Simulation summary

SnO2 (I-4, no. 82), (100) surface plane, film thickness 10.0 Å / DFT (r2SCAN) (remark: doubtful: it includes the strain energy of another functional's geometry) / specific surface energy 0.01 J/m2
Cu2NiSn (Cmcm, no. 63), (001) surface plane, film thickness 8.7 Å / BLYP (remark: doubtful: it includes the strain energy of another functional's geometry) / specific surface energy 0.64 J/m2
cubic BP, (110) surface plane, film thickness 9.6 Å / DFT (LDA) (remark: doubtful: it includes the strain energy of another functional's geometry) / specific surface energy 2.35 J/m2
TiSiC2 (P63mc, no. 186), (11-20) surface plane, film thickness 7.9 Å / PET-OMat-S (machine-learned potential) / specific surface energy 1.65 J/m2
Ca2SnO4 (Pbam), (010) surface, 9.7 Å film / DFT (PBEsol) / specific surface energy 1.30 J/m2
LaHg2 (P6/mmm, no. 191), (11-20) surface plane, film thickness 5.0 Å / r2SCAN+D4 (remark: doubtful: it includes the strain energy of another functional's geometry) / specific surface energy 0.98 J/m2
CoCuAl (I4mm, no. 107), (110) surface plane, film thickness 10.0 Å / PET-OMat-S (machine-learned potential) / specific surface energy 1.75 J/m2
Ti2HfCN2 (Imm2), (010) surface, 6.5 Å film / DFT (PBEsol) / specific surface energy 1.67 J/m2